Computed values

We ran r2SCAN on LaI$_{5}$ (I4$_{1}$22) and found that its formation energy is -1.12 eV/atom. We ran r²SCAN+rVV10 on RbTlSe$_{2}$ (I-42d) and found that its formation energy is -0.76 eV/atom. When A-site-ordered perovskite BaLaCo2O6 (P4/mmm) is calculated with r2SCAN, the formation energy is -2.22 eV/atom. We ran r2SCAN on full-Heusler GdPd$_{2}$Bi and found that its formation energy is -0.73 eV/atom.